DFT results

HSE06 gives vanadium (V, which isn't a vacancy) on Nb's site in ferroelectric LiNbO3 (R3c) a distance from the V atom to its nearest neighbour, O (charge -3) of 2.07 Å and a displacement of the V atom from the lattice site (charge -3) of 0.17 Å.

HSE06 gives vanadium replacing silicon in ZrSiO$_{4}$ (I4$_{1}$/amd) a distance from the V atom to its nearest neighbour, O (charge -2) of 1.89 Å and a displacement of the V atom from the lattice site (charge -2) of 0.01 Å.